Calculated properties

## cotunnite-type SrH2 (Pnma)
HSE06 results
calculated minimum direct band gap: 4.92 eV
ρ_calc: 3.35 g/cm³
ΔE vs. competing phases: -516 meV atom⁻¹
experimental value: density 3.26 g/cm³ (orthorhombic)

## Na2TiWO4 (Pmma)
r2SCAN results
ρ_calc: 6.94 g/cm³
ΔE vs. competing phases: 117 meV atom⁻¹
crystal binding energy relative to isolated atoms: 5.60 eV per atom